Formula  System  Theory  Remark  Result
the aqueous cleavage of the Ga-P bond of GaCl2(H2O)-PH2 (a cluster model of GaP) by HBr  3 further explicit waters, etchant at 1 mol/L, its parts already together, a path on which the metal first binds the new group  ωB97M-V/SMD//B3LYP-D4  this method missed its lab check; includes the metal's uptake of water; the metal may hold too few waters  Gibbs energy of I1 relative to the free reactants, with the bond whole and no new non-water group on the metal, at 25 °C -5.2 kJ/mol
aqueous-phase Ge-O bond scission by H3PO4 in the SiGe oxide model cluster Ge(OH)2F-OSiH3  3 extra explicit H2O, [etchant] = 1 M, associative pathway  PBE0-D3(BJ)/SMD//B3LYP-D4  this method missed its lab check  ΔG of the first intermediate (adduct) vs. separated reactants at 25 °C -11.7 kJ/mol
OH⁻-induced Si–Si cleavage of SiF3-SiH2F in water (cluster model for Si)  3 extra explicit H2O, [etchant] = 1 M, associative pathway  DLPNO-CCSD(T)/CBS//B3LYP-D4 plus ωB97M-V/SMD solvation  this method missed its lab check  ΔG of the first intermediate (adduct) vs. separated reactants at 25 °C -79.7 kJ/mol; Gibbs free energy of TS2 (Si–Si bond cleavage) relative to the separated reactants at 25 °C 2.7 kJ/mol; second-intermediate free energy referenced to the free reactants (bond broken, entering group bonded to the centre, 25 °C) -16.8 kJ/mol; free energy of the third transition state (2 hydrogen transfers) relative to the isolated reactants at 25 °C -10.2 kJ/mol; relative Gibbs energy of the post-reaction complex (25 °C, separated reactants as zero) -200.3 kJ/mol
the aqueous cleavage of the Si-H bond of Si(SiH3)2(OH)-H (a cluster model of silicon) by OH⁻  3 further explicit waters, etchant at 1 mol/L, associative path  PBE0-D3(BJ)/SMD//B3LYP-D4  this method missed its lab check  ΔG of the first intermediate (adduct) vs. separated reactants at 25 °C 19.6 kJ/mol; second-intermediate free energy referenced to the free reactants (bond broken, entering group bonded to the centre, 25 °C) 25.6 kJ/mol
the aqueous cleavage of the Si-C bond of SiF3-CH2Cl (a cluster model of a low-k film, as made or after a plasma) by F⁻  3 further explicit waters, etchant at 1 mol/L, associative path  LC-ωPBE-D3(BJ)/SMD//B3LYP-D4  this method missed its lab check  ΔG of the first intermediate (adduct) vs. separated reactants at 25 °C -20.6 kJ/mol; ΔG(separated reactants → transition state 2) for forming the Si–O bond at 25 °C -1.2 kJ/mol; G_rel of intermediate 2 (adduct, 25 °C, reference: reactants at infinite separation) -5.6 kJ/mol; TS3 Gibbs energy relative to the separated reactants at 25 °C (Si-C breaks, H transfers) 96.5 kJ/mol; relative Gibbs energy of the post-reaction complex (25 °C, separated reactants as zero) -120.9 kJ/mol
reaction of OH⁻ with the SiGe oxide model cluster Ge(OH)2F-OSiH3 in water that breaks the Ge–O bond  3 extra explicit H2O, [etchant] = 1 M, associative pathway  PBE0-D3(BJ)/SMD//B3LYP-D4  this method missed its lab check  ΔG of the first intermediate (adduct) vs. separated reactants at 25 °C -2.4 kJ/mol; relative Gibbs energy of TS2 (hydrogen transfer, 25 °C, separated reactants as zero) 5.0 kJ/mol; G_rel of intermediate 2 (adduct, 25 °C, reference: reactants at infinite separation) 3.3 kJ/mol; free energy of adduct intermediate IM3 with respect to the isolated reactants at 25 °C -55.9 kJ/mol; G_rel of the 4th TS (Ge–O bond-breaking step, 25 °C, separated reactants as reference) -12.0 kJ/mol
Si–Ge bond cleavage in SiF3-Ge(SiH3)3 (a cluster model of SiGe) by HF2⁻ in aqueous solution  3 extra explicit H2O, [etchant] = 1 M, associative pathway  PBE0-D3(BJ)/SMD//B3LYP-D4  this method missed its lab check  ΔG of the first intermediate (adduct) vs. separated reactants at 25 °C -13.3 kJ/mol; ΔG(separated reactants → TS2) for Si–F bond formation with transfer of H at 25 °C 12.5 kJ/mol; G_rel of intermediate 2 (adduct, 25 °C, reference: reactants at infinite separation) -9.5 kJ/mol; Gibbs free energy of TS3 (Si-Ge bond cleavage) relative to the separated reactants at 25 °C 3.7 kJ/mol; Gibbs free energy change ΔG from the free reactants to the 3rd intermediate (bond broken, central atom bearing a new group) at 25 °C -18.4 kJ/mol; free energy of the H-transfer transition state TS4 relative to the isolated reactants at 25 °C -17.2 kJ/mol
aqueous oxalic acid attack breaking the Hf-O bond of Hf(OH)3-OHf(OH)3 (HfO2 cluster model)  extra explicit waters: 3, etchant: 1 M, path: new group binds to the metal first  PBE0-D3(BJ)/SMD//B3LYP-D4  this method missed its lab check; includes the metal's uptake of water; the metal may hold too few waters; forms with a further bridge, which can be much lower, were left out  ΔG for forming the first intermediate, with the bond unbroken and a new non-water ligand on the metal, from the separate reactants at 25 °C -129.1 kJ/mol; ΔG(separated reactants → transition state 2) for forming the Hf–O bond at 25 °C -100.0 kJ/mol; second-intermediate free energy referenced to the free reactants (bond not yet broken, entering group other than water bonded to the metal, 25 °C) -156.8 kJ/mol; Gibbs free energy of TS3 (Hf-O bond cleavage) relative to the separated reactants at 25 °C -103.1 kJ/mol; relative Gibbs energy of the post-reaction complex (25 °C, separated reactants as zero) -141.0 kJ/mol
H3PO4-mediated B–O bond scission in the B2O3 model cluster B(OH)2-OB(OH)2 in water  3 extra explicit H2O, [etchant] = 1 M, associative pathway  ωB97M-V/C-PCM//B3LYP-D4  this method missed its lab check  ΔG of the first intermediate (adduct) vs. separated reactants at 25 °C 29.3 kJ/mol
aqueous oxidation of the Si-H bond of Si(SiH3)(CH3)(OH)-H (a cluster model of silicon with carbon) by peracetic acid  3 more waters included explicitly, 1 mol dm⁻³ etchant, oxidation proceeds stepwise  LC-ωPBE-D3(BJ)/SMD//B3LYP-D4  this method missed its lab check  ΔG of the first intermediate (adduct) vs. separated reactants at 25 °C 84.5 kJ/mol; G_rel of intermediate 2 (adduct, 25 °C, reference: reactants at infinite separation) 44.5 kJ/mol; Gibbs energy of the third transition state relative to the separated reactants (H-O forms, Si-H breaks, O-O breaks and H transfer, 25 °C) 126.1 kJ/mol
H3PO4-assisted hydrolysis of the Si–N bond in the silicon nitride cluster model Si(NHSiH3)F2-NHSiH3 in aqueous solution  3 extra explicit H2O, [etchant] = 1 M, associative pathway  ωB97M-V/C-PCM//B3LYP-D4  this method missed its lab check  ΔG of the first intermediate (adduct) vs. separated reactants at 25 °C 26.2 kJ/mol
Si–Ge bond cleavage in SiF3-Ge(SiH3)3 (a cluster model of SiGe) by OH⁻ in aqueous solution  3 extra explicit H2O, [etchant] = 1 M, associative pathway  ωB97M-V/SMD//B3LYP-D4  this method missed its lab check  ΔG of the first intermediate (adduct) vs. separated reactants at 25 °C -76.3 kJ/mol; Gibbs free energy of TS2 (Si–Ge bond cleavage) relative to the separated reactants at 25 °C -52.4 kJ/mol; second-intermediate free energy referenced to the free reactants (bond broken, entering group bonded to the centre, 25 °C) -65.2 kJ/mol; Gibbs energy ΔG of transition state 3 (silicon–oxygen bond formation) at 25 °C with respect to the reactants at infinite separation -57.3 kJ/mol; Gibbs free energy change ΔG from the free reactants to the 3rd intermediate (bond broken, central atom bearing a new group) at 25 °C -67.8 kJ/mol; ΔG(INT4) vs. separated reactants, bond cleaved and new group bound to the center, 25 °C -62.1 kJ/mol